{"formula": "HfNb3N4", "sg": "Pm-3m", "xc": "PBEsol", "formation energy per atom [eV per atom]": -1.37}
{"formula": "BiSbS3", "case": "sheet", "xc": "HSE06@PBE", "theoretical band gap [eV]": 1.20}
{"formula": "NaZnHBr2", "sg": "Pmmm", "case": "at 5 GPa", "xc": "PBE", "lattice constant a [Å]": 3.445, "cell length b [Å]": 3.643, "c-axis lattice parameter [Å]": 7.279, "density ρ [g/cm³]": 4.529, "average nearest-neighbor distance [Å]": 2.360}
{"formula": "Li2HfCoP2", "sg": "P-4m2", "xc": "PET-OMat-S (machine-learned potential)", "bulk elastic modulus [GPa]": 61}
{"formula": "LaMnCoGe2", "sg": "I-4m2", "xc": "PBE", "remark": "not the ground state; doubtful", "density ρ [g/cm³]": 7.354, "average nearest-neighbor distance [Å]": 2.582, "lattice constant a [Å]": 4.117, "c-axis lattice parameter [Å]": 10.60, "average distance from the Co site to its 4 nearest neighbors [Å]": 2.423}
{"formula": "SrFe2PbO6", "sg": "P4/mmm", "xc": "PBE", "mean density of states in a window of roughly ±0.2 eV centred on EF [states/eV per atom]": 0.229, "spin polarisation of the electronic states near the Fermi level [%]": -18.83, "maximum local spin moment [μ_B]": 2.594}
{"formula": "Nb4CN3", "sg": "Pmm2", "case": "at 6 GPa", "xc": "PET-OMat-S (machine-learned potential)", "V/N [Å³/atom]": 11.0}
{"formula": "IrZrP2", "sg": "P4/nmm", "xc": "r2SCAN", "stiffness matrix element C33 [GPa]": 271.1, "stiffness matrix element C44 [GPa]": 75.95, "ν_VRH": 0.326}
{"formula": "SnGeO4", "sg": "Cmmm", "case": "+1.5% uniaxial strain along [100]", "xc": "LDA", "minimum optical phonon frequency ω_min at the Γ point (imaginary modes negative) [1/cm]": 114.1}
{"formula": "ZrSi2N4", "sg": "Pm", "case": "-1% [100] uniaxial strain", "xc": "PBE", "strain energy per atom [meV per atom]": 0.486, "axial stress under uniaxial loading (tensile positive) [GPa]": -1.225}
{"formula": "CoPt3Ni4Si8", "sg": "Pm", "xc": "r2SCAN", "remark": "doubtful: it includes the strain energy of another functional's geometry", "formation energy per atom [eV per atom]": -0.55}
{"formula": "TaWC", "sg": "P3m1", "xc": "PET-OMAD-S (machine-learned potential)", "Voigt–Reuss–Hill shear modulus [GPa]": 121.6, "E_VRH [GPa]": 318.1, "stiffness matrix element C11 [GPa]": 455.4, "stiffness matrix element C12 [GPa]": 157.6, "stiffness matrix element C13 [GPa]": 196.9, "stiffness matrix element C33 [GPa]": 474.3}
{"formula": "LiAu2", "sg": "P-3m1", "xc": "PBE", "remark": "without LO-TO splitting", "top zone-centre optical mode [1/cm]": 398}
{"formula": "Sc2ZnSi", "sg": "P4/mmm", "case": "at 1.5 GPa", "xc": "PBEsol", "V/N [Å³/atom]": 17.3}
{"formula": "Hf3Ti2Ga3", "sg": "P6_3/mcm", "case": "+2.4% equibiaxial strain in (0001)", "xc": "PET-OMAD-S (machine-learned potential)", "V/N [Å³/atom]": 18.2}
{"formula": "Cs4K2Mn2O5", "sg": "C2/m", "xc": "PBE+U", "lattice constant a [Å]": 7.250, "cell length b [Å]": 12.51, "c-axis lattice parameter [Å]": 7.231, "angle between the a and c axes of the conventional cell [deg]": 90.00}
{"formula": "Ba2ZrTiO6", "sg": "Amm2", "case": "+1% [100] uniaxial strain", "xc": "LDA", "remark": "doubtful", "harmonic mean of the directional hole effective masses [m_0]": 1.281}
{"formula": "HfTiMo2Si4", "sg": "Pm", "xc": "PBE", "V/N [Å³/atom]": 15.2}
{"formula": "InGa3O6", "sg": "Cm", "xc": "PBEsol+D3(BJ)", "V/N [Å³/atom]": 11.4}
{"formula": "Ba2TiNbO6", "sg": "P4/mmm", "case": "+2% uniaxial strain along [100]", "xc": "vdW-DF-cx", "D(EF) [states/eV per atom]": 0.205, "strain energy per atom [meV per atom]": 4.623, "axial stress under uniaxial loading (tensile positive) [GPa]": 5.462}
{"formula": "Pt2As", "sg": "P4/nmm", "xc": "PBE", "formation energy per atom [eV per atom]": -0.03}
{"formula": "MgSnGe2O4", "sg": "Cm", "xc": "LDA", "theoretical band gap [eV]": 1.21}
{"formula": "GeWO5", "sg": "Pmm2", "xc": "CHGNet 0.3.0 (machine-learned potential)", "minimum optical phonon frequency ω_min at the Γ point (imaginary modes negative) [1/cm]": -154.4}
{"formula": "In3GaSe3S", "sg": "P3m1", "case": "+1.2% equibiaxial strain in (0001)", "xc": "PET-OMAD-S+D3(BJ) (machine-learned potential)", "strain energy per atom [meV per atom]": 2.053, "mean in-plane normal stress in the tension-positive convention [GPa]": 1.051}